According to HSEsol, the (10-10) facet of KRhSe2 (P-3m1) (thickness t = 9.9 Å) has an ionization potential (IP) of 4.66 eV.
According to GGA-PBEsol, the (101) facet of Li6S2Se (I4/mmm) (thickness t = 7.9 Å) has an ionization potential (IP) of 5.03 eV.